cobalt monoboride(111) surface [Cmcm], slab: large by RPBE => energy of hydrogen adsorption with the revised Perdew–Burke–Ernzerhof (RPBE) functional -0.20 eV
BiLa2Sb [P4/mmm], slab: large by RPBE => energy of hydrogen adsorption with the revised Perdew–Burke–Ernzerhof (RPBE) functional 0.71 eV, RPBE adsorption energy of CO -0.33 eV, DFT-RPBE adsorption energy of atomic hydrogen minus that of CO 1.04 eV
SnMgRb2O4(100) surface [I-4] by RPBE (remark: relaxed again to a volume 9% larger than its try's) => energy of hydrogen adsorption with the revised Perdew–Burke–Ernzerhof (RPBE) functional 0.21 eV